Computed values

Compound	Space group	System	Method	Remark	Surface energy per unit area [J/m^2]
tetragonal TiW$_{2}$CrN$_{2}$	P4mm	(110) slab, 4.2 Å film	DFT-r2SCAN	-	2.22
tetragonal La$_{3}$Ni$_{2}$N$_{3}$P$_{2}$	I4/mmm	(100) slab, 7.5 Å film	DFT-PBEsol	-	1.52
monoclinic InAl$_{3}$P$_{3}$As	Cm	(010) slab, 4.0 Å film	r2SCAN+D3(BJ)-ATM	-	0.83
orthorhombic BaMg$_{2}$O$_{3}$	Immm	(100) slab, 7.1 Å film	DFT-HSE06	-	1.23
hexagonal PtNi$_{2}$Cu$_{3}$	P-6m2	(11-20) slab, 5.2 Å film	HISS	doubtful: it includes the strain energy of another functional's geometry	0.90
orthorhombic ScPtGa	Pnma	(010) slab, 6.5 Å film	DFT-PBEsol	-	1.75
hexagonal Hf$_{3}$Ti$_{3}$Ge$_{2}$Si	P-62m	(10-10) slab, 12.1 Å film	DFT-PBEsol	-	2.43
monoclinic YScO$_{4}$	Cm	(010) slab, 7.1 Å film	DFT-HSE06	-	1.26
rhombohedral Sc$_{3}$Zr$_{2}$N$_{4}$	R-3m	(10-11) slab, 11.0 Å film	DFT-PBEsol	-	2.80
Sr2ScNbO6	P21/c	(010) surface, 8.5 Å film	DFT-HSE06	-	1.22
orthorhombic Cs$_{2}$SnBrI$_{3}$	Immm	(100) slab, 14.4 Å film	AM05	doubtful: it includes the strain energy of another functional's geometry	0.08
Nb2VC2	C2/m	(001) surface, 11.0 Å film	DFT-HSE06	doubtful: it includes the strain energy of another functional's geometry	2.80
hexagonal Ca$_{3}$CuIn$_{3}$Si$_{2}$	P-62m	(10-10) slab, 6.2 Å film	PET-OMat-S (machine-learned potential)	-	0.86
tetragonal ZrTaC$_{2}$	P4/nmm	(100) slab, 4.8 Å film	r2SCAN+SOC	doubtful: it includes the strain energy of another functional's geometry	3.51
orthorhombic MgCd$_{2}$Hg$_{2}$Te$_{5}$	Imm2	(010) slab, 9.2 Å film	optB88-vdW	doubtful: it includes the strain energy of another functional's geometry	0.34
K2NaZnF6	Fm-3m	(110) surface, 5.9 Å film	DFT (LDA)	-	0.56
orthorhombic SnSi$_{4}$C	Imm2	(100) slab, 3.6 Å film	DFT-r2SCAN	-	0.82
GaAl4P4As	Imm2	(100) surface, 3.9 Å film	DFT-r2SCAN	-	0.78
Mg2ZnN2	I4/mmm	(100) surface, 4.7 Å film	DFT-r2SCAN	-	1.91
orthorhombic YCu$_{2}$Zn	Pnma	(100) slab, 6.8 Å film	r2SCAN+SOC	-	1.48
tetragonal Co$_{5}$GeSi$_{4}$	P4/m	(110) slab, 13.6 Å film	DFT-r2SCAN	-	0.88
CsCl-type VRu	-	(110) slab, 4.2 Å film	DFT-r2SCAN	-	2.43
orthorhombic AgCu$_{3}$	Imma	(001) slab, 14.8 Å film	SevenNet-0 (machine-learned potential)	-	0.85
trigonal NiCuSb$_{2}$	P-3m1	(11-20) slab, 14.2 Å film	DFT-r2SCAN	-	0.85